Calculated properties

According to r²SCAN, RbMo2O4 (P-1) has a density of 5.68 g/cm³, an energy above competing phases of -16 meV/atom and a cohesive energy of 5.40 eV/atom.
At the r²SCAN level, Ni4Zn2Si6H (Cmm2) (no spin) shows a theoretical band gap of 0.00 eV.
According to optB88-vdW, MoSi7Se8S7Cl (P1) has a volume of 25.3 Å³/atom.
According to r²SCAN, a Heusler Ru2MnSi(110) slab (Fm-3m) (remark: on (110), nearest to Mn and Ru) has an energy of CH4's fragments side by side in r2SCAN of -0.54 eV.